DD-RSH-CAM run on Ba3P2Se8 (No. 14), arsenic at the selenium position (As_Se), 4e Wyckoff site, (x, y, z) = (0.12, 0.55, 0.15) finished: triple donor level (2+/3+) above E_v = 0.09 eV, triple donor level (2+/3+) below E_c = 2.36 eV, double donor level (1+/2+) above E_v = 0.37 eV, double donor level (1+/2+) below E_c = 2.08 eV, donor level (0/1+) above E_v = 1.15 eV, donor ionization energy (0/1+) = 1.30 eV
HSE06 run on UO2(SeO3) (No. 11), (10-1)-oriented surface, 2 O termination above O2Se, from the bulk band edges finished: E_vac − E_CBM = 4.99 eV
HSE06 run on Sc2TeS2 (Immm), F on S's site (remark: further charges may be stable) finished: donor level (0/1+) above E_v = 1.50 eV, donor ionization energy (0/1+) = 0.03 eV
r2SCAN+rVV10 run on bismuth sulfide (Bi3S4) (No. 166) finished: layer exfoliation energy = 18.4 meV/Å², E_exf = 40 meV atom⁻¹, N(E_F) of the monolayer = 0.28 per eV per atom, work function of the layer = 4.83 eV, layer thickness between outermost atomic planes = 9.49 Å
r²SCAN run on Li3Ga(BO3)2 (No. 2), (011)-oriented surface, Li termination above LiO2, from the bulk band edges finished: E_vac − E_VBM = 6.52 eV
r²SCAN run on magnesium titanium rhodium boride (Mg2TiRh5B2) (No. 127), (110)-oriented surface, a half layer of Rh termination above B and, on the other side, a half layer of Rh termination above Mg2Rh2B2 finished: average surface energy of the two slab faces = 2.17 J/m², tensile surface stress averaged over both faces and all in-plane directions = 0.7 N/m
r²SCAN run on diamond cubic Si (No. 227), sulfur–bismuth defect pair (S_Si–Bi_Si) finished: E_bind for (Bi_Si–S_Si)^{1+} from Bi_Si^{1+} + S_Si^{0} (positive = bound) = 1.18 eV
r2SCAN+rVV10 with HSE06 band edges run on Na3As-type Rb3Sb, hydrogen interstitial (H_i), in the growth limit that most favours this defect (remark: further charges may be stable) finished: formation energy with the Fermi level at midgap = 0.77 eV
r²SCAN run on Heusler Ni2CuSn, (100)-oriented surface, a half layer of Ni termination above CuSn finished: half the trace of the surface stress tensor (tensile positive) = 0.2 N/m
r²SCAN run on yttrium gallium oxide (Y3GaO6) (No. 36), (010)-oriented surface, 2 O termination above O and 3 Y finished: surface formation energy = 1.91 J/m²
r2SCAN+rVV10 with HSE06 band edges run on herzenbergite (tin(II) sulfide), substitutional Nd on the Sn site, growth conditions most conducive to defect formation (remark: further charges may be stable) finished: E_f(q = +1, E_F = E_VBM) = 0.25 eV, E_f(q = 0, E_F = E_VBM) = 1.42 eV
r²SCAN run on silver zinc gallium selenide (AgZn2GaSe4) (No. 121), (001)-oriented surface, a half layer of Zn termination above 2 Se finished: displacement of surface zinc atoms away from the middle of the slab = -1.29 Å